DFT results

| Crystal | Symmetry | Functional | Remark | Average volume per atom [Å³ per atom] |
|---|---|---|---|---|
| Y3Rh2In | P4/mmm, #123 | PET-MAD-S 1.6 (machine-learned potential) | - | 22.2 |
| Ca4YIn5 | P4/mmm, #123 | SevenNet-l3i5 (machine-learned potential) | - | 28.6 |
| CsCrSe2 | R3m, #160 | r2SCANh | - | 26.4 |
| ScSeS | P21 | MACE-MPA-0 (machine-learned potential) | - | 21.1 |
| Ca3Cd4 | Immm, #71 | PBEsol | - | 26.9 |
| Cs3RbNi2Bi4 | Amm2, #38 | PET-OMat-S+D3(BJ) (machine-learned potential) | - | 37.2 |
| Y2ScHf3Ir6 | Immm, #71 | MACE-MPA-0 (machine-learned potential) | doubtful: it relaxed to a cell whose proportions differ from the given one's by over 8% | 18.5 |
| YRh2Zn2 | P4/mbm, #127 | r2SCAN+D3(BJ)-ATM | - | 15.8 |